Calculated properties

At the HSE03 level, tetragonal Rb2ScAlF4Cl4 in I4/mmm shows an energy of mixing ΔE_mix (reference states: RbScF2Cl2 and RbAlF2Cl2, both in space group P4/mmm) of -13.93 meV/atom.